| Crystal | Space group | Method | Heat of formation [eV atom⁻¹] |
|---|---|---|---|
| MgZnO$_2$ | P3m1, trigonal | DFT-r2SCAN | -2.25 |